DFT results

ThCr2Si2-type BaRh2As2 (I4/mmm) by r²SCAN -> superconducting gap 0.17 meV, gap spread 88 %, London penetration depth 59 nm, coherence length 380 nm, Sommerfeld coefficient with phonon enhancement 11 mJ/(K² mol of formula units), states of both spins at Fermi level 0.63 per eV per atom
TiIn2ZnO6 (R3) by r²SCAN -> largest shear thickness coupling k2 21.6 %, largest clamped film e31f 1.92 C/m², largest harvesting figure 20.1 GPa
GaMn2Ge (I4mm) by r²SCAN -> vibrational free energy (50 K) 30 meV/atom, vibrational free energy (100 K) 27 meV/atom, vibrational free energy (200 K) 9 meV/atom, vibrational free energy (298 K) -21 meV/atom, vibrational free energy (600 K) -153 meV/atom, vibrational free energy (1000 K) -389 meV/atom
GaLaOSe2 (Pca21) by r²SCAN -> refractive indices for light polarised (along a) 2.462, refractive indices for light polarised (along b) 2.551, refractive indices for light polarised (along c) 2.517